| formula | system | theory | remark | spacing between the terminal TaN plane and the first plane of the upper Mo [angstrom] | d_min(N-Mo) between the TaN and the top Mo [angstrom] | d_min(Ta-Mo) between the TaN and the top Mo [angstrom] |
|---|---|---|---|---|---|---|
| bcc Mo(110)/Ta-terminated rocksalt TaN(111)/bcc Mo(110) heterostructure with a TaN thickness of 11 atomic planes | listed from the bottom up, matched at 6:5:6 surface cells, strained by up to 0.9%, each crystal's close-packed rows turned from the last one's by 19° then 19° | DFT (r2SCAN) | an idealized interface | 2.39 | 3.75 | 2.63 |